According to PBE0-D3(BJ), the gas-phase reaction Cd(NEtMe)2 → Cd(NEtMe) + NEtMe has a Cd-N distance to the leaving ligand in the reactant of 2.000 Å, a total Wiberg-Mayer bond order to the leaving ligand of 0.52, a relaxed force constant of the bond that breaks of 245 N/m, a Bader charge on the leaving ligand in the reactant of -0.50 e and an electronic dissociation energy to unrelaxed fragments of 231 kJ/mol.